- fluorite-type MgF2 (space group Fm-3m): PBEsol+D3(BJ) shear modulus (VRH average) 30.01 GPa, Young's modulus (Voigt–Reuss–Hill average) 81.62 GPa, elastic stiffness c11 248.9 GPa, elastic stiffness c12 21.27 GPa, elastic stiffness c44 6.58 GPa [expt.: MgF2 (P42/mnm): Young's modulus 136 GPa (surface modulus of uncoated optical substrate); MgF2 (rutile, P42/mnm): shear modulus 55.06 GPa (polycrystal, 298 K, ultrasonic pulse)]
- TlGaSSe (space group P3m1): MACE-MPA-0+D3(BJ) (machine-learned potential) shear modulus (VRH average) 15.46 GPa, Young's modulus (Voigt–Reuss–Hill average) 39.46 GPa, elastic stiffness c11 66.57 GPa, elastic stiffness c12 22.91 GPa, elastic stiffness c13 11.29 GPa, elastic stiffness c33 47.69 GPa
- ordered Cd0.25Zn0.75S0.25Se0.75 (space group R3m): Stillinger-Weber (force field) shear modulus (VRH average) 34.58 GPa, Young's modulus (Voigt–Reuss–Hill average) 89.72 GPa, elastic stiffness c11 127.9 GPa, elastic stiffness c12 55.55 GPa, elastic stiffness c13 44.64 GPa, elastic stiffness c33 120.1 GPa
- Cu2ScGaO4 (space group P-3m1): MACE-MPA-0 (machine-learned potential) shear modulus (VRH average) 45.51 GPa, Young's modulus (Voigt–Reuss–Hill average) 122.3 GPa, elastic stiffness c11 184.9 GPa, elastic stiffness c12 76.50 GPa, elastic stiffness c13 89.39 GPa, elastic stiffness c33 347.1 GPa